First-principles data

Within r2SCAN+rVV10, Y6SnTe3Se2 (space group C2/m) is found to have a mean Bader effective charge Q_B of Y of 1.67 e, a mean Bader effective charge Q_B of Sn of -2.13 e, a mean Bader effective charge Q_B of Te of -1.49 e and a mean Bader effective charge Q_B of Se of -1.69 e.
Within r2SCAN+rVV10, C12H24CuN10O8 (space group P-1) is found to have a mean Bader effective charge Q_B of Cu of 1.25 e, a mean Bader effective charge Q_B of C of 0.35 e, a mean Bader effective charge Q_B of O of -1.27 e, a mean Bader effective charge Q_B of N of -0.63 e and a mean Bader effective charge Q_B of H of 0.46 e.
HfGe2 (space group Fddd) was studied in r2SCAN meta-GGA, where its mean Bader effective charge Q_B of Hf equals 1.42 e and its mean Bader effective charge Q_B of Ge equals -0.71 e.
Within r2SCAN+rVV10, Rb2PbCl2F4 (space group I4/mmm) is found to have a mean Bader effective charge Q_B of Rb of 0.91 e, a mean Bader effective charge Q_B of Pb of 2.25 e, a mean Bader effective charge Q_B of Cl of -0.59 e and a mean Bader effective charge Q_B of F of -0.72 e.